[PBEsol ΔSCF on r2SCAN+rVV10 geometries] Mo(110), with half a layer of O in threefold hollows (2×1), surface Mo atom (bonded to O and 10 Mo, and to S of the adsorbate; 1.1 Å below the adsorbate-free surface's top heavy atom) beside reacted MeSH (split into CH3S (on Mo) and H (on Mo)), coverage 0.89 per nm² (remark: its lab check passed, but had no case like this; other products may be lower): Mo 3d5/2 binding energy (referenced to the Fermi level, calibrated to one measured line) = 228.05 eV, binding energy offset of the molybdenum 3d5/2 photoemission peak from the substrate's own peak = 0.16 eV